Task: estimate the HSE result for the (110) surface of CaSn2O4 (Imma) (ending in half a plane of Sn over O, from the bulk band edges).
Answer: E_vac − E_VBM 4.58 eV

Task: estimate the r²SCAN result for Ca on Al's site next to La on Al's site in alpha-Al2O3 (R-3c).
Answer: E(0/-1) - E_VBM 0.99 eV

Task: estimate the r²SCAN result for the (010) surface plane of La1 Rh1 Sn2 (Cmcm, orthorhombic) (top layer Sn, then La).
Answer: specific surface energy 1.10 J/m2

Task: estimate the r²SCAN result for the (10-12) surface plane of Ca2 I1 N1 (P63/mmc, hexagonal) (top layer half a plane of Ca, then CaI, from the bulk band edges).
Answer: CBM depth below vacuum 0.99 eV

Task: estimate the r2SCAN with HSE06 band edges result for interstitial N in Ta3N5 (Cmcm) (in equilibrium with the phases into which the crystal would decompose).
Answer: defect formation energy of the +1 charge state for EF at the valence band edge 2.05 eV, defect formation energy of the 0 charge state for EF at the valence band edge 3.07 eV, defect formation energy of the -1 charge state for EF at the valence band edge 5.21 eV, defect formation energy of the -2 charge state for EF at the valence band edge 8.16 eV and defect formation energy of the -3 charge state for EF at the valence band edge 9.54 eV

Task: estimate the r²SCAN result for the (100) surface plane of As2 Cr1 Ni1 (Pnnm, orthorhombic) (top layer As, then CrNi, As, As, CrNi and As).
Answer: E_vac − EF 4.88 eV

Task: estimate the HSE result for the (110) surface plane of O6 Sr2 Ta1 Y1 (I4/m, tetragonal) (top layer O, then 2 Sr, from the bulk band edges).
Answer: E_vac − E_VBM 5.50 eV

Q: What does HSE give for Be on Al's site next to Y on Al's site in wurtzite AlN (P63mc) (remark: shallow levels aren't counted)?
A: The lower limit of the stable charge-state range is -1 e.